Formula, Space group, Case, Functional, Total magnetic moment in charge state +3 [μB], Total magnetic moment in charge state +2 [μB], Total magnetic moment in charge state +1 [μB], Total magnetic moment in charge state -1 [μB]
monoclinic hafnia, #14, Cu_i center, DFT-HSE06, 0, 1, 0, 0